Calculated properties

[r²SCAN+rVV10] HCl adsorbed on amorphous SiO2 with 4.1 Si-CH3 per nm², coverage 0.69 per nm², intact (remark: not checked against measurements; one small patch, and a learned potential made the glass): electronic adsorption energy ΔE_ads, exothermic negative = -0.37 eV